HfZrAl<sub>3</sub> [Cc, no. 9], 2 + 2 superlattice
functional: GGA-PBEsol
atomic volume: 18.0 Å³/atom

HfPb<sub>2</sub> [Cmcm, no. 63]
functional: PET-MAD-S 1.6 (machine-learned potential)
remark: doubtful: it relaxed to a cell whose proportions differ from the given one's by over 8%
atomic volume: 25.3 Å³/atom